Mn on the Si site at the (110) twin boundary in MnP-type NiSi, substituting for Si 1.9 Å from the boundary plane, one solute atom per 0.68 nm²
functional: r²SCAN
remark: not checked against measurements
segregation energy from a substitutional site in bulk NiSi (negative if bound): -0.15 eV